Crystal & Case & Theory & Product-state bond length of the newly formed B–Si bond [angstrom] & Product-state bond length of the newly formed H–Si bond [angstrom] \\
\hline
Cl-terminated Si(001)-(2×1) except at the reaction site & reaction BH3(g) → BH2* + H* (dissociative adsorption) at the two atoms of one dimer (bare Si and bare Si), A = 2.36 nm² per surface cell & r²SCAN+rVV10 & 1.95 & 1.49 \\